Compound, Case, Method, Remark, Surface stress along the cell's 9.17 Å edge (positive if tensile) [N/m], Surface stress perpendicular to the cell's 9.17 Å edge (positive if tensile) [N/m], Magnitude of the shear surface stress along the cell's 9.17 Å edge [N/m]
10-cation-layer rutile (P42/mnm) TiO2(001) slab in vacuum, "2×2 cell, with 2 × (O replaced by 2 F) on each face per 84 Å² cell", r²SCAN+rVV10, not checked against measurements, -0.55, -0.55, 0.04